Computed values

We ran r2SCAN with HSE06 band edges on CaB4O7 in Pmn21 (remark: only lower bounds) and found that its p type limit above valence band is 1.22 eV and its n type limit below conduction band is 3.43 eV.